Task: estimate the r2SCAN result for La2AgSn3 (Fmmm, orthorhombic).
Answer: ε″ (interband, 3 eV) 15 and ε″ (interband, 5 eV) 7.5

Task: estimate the HSE06 result for MnSn5Br12 (C2/m, monoclinic).
Answer: maximum absolute site-projected moment within Mn spheres 4.58 μ_B